Simulation summary

compound, space group, functional, result
Sr2MnRh4As3, #115, r2SCAN meta-GGA, total magnetic moment per atom 0.0 μ_B/atom
Y5Ir2Sb, I4/mcm, r2SCAN meta-GGA, unscreened Drude plasma energy 2.30 eV; lowest of the three principal unscreened plasma energies 2.24 eV; lowest plasmon energy ħω_pl 13.13 eV; solar absorptivity of the opaque material 48 %; visible transmittance T_vis at a film thickness of 10 nm 30 %; width of the hyperbolic region 0.00 eV
Sc2CuAu, #225, r2SCAN meta-GGA, R(450 nm) 29 %; R(550 nm) 26 %; R(633 nm) 50 %; R(650 nm) 52 %
CoNi9Ge2, #123, r2SCAN meta-GGA, "plasma frequency 2.73 eV; rms electron group velocity at EF 2.29 ×10⁵ m/s; bulk resistivity × electron mean free path 19.7 ×10⁻¹⁶ Ω m²; ωp,min 2.25 eV; maximum plasma energy ħω_p 2.95 eV; resistivity × MFP along the best axis 17.2 ×10⁻¹⁶ Ω m²"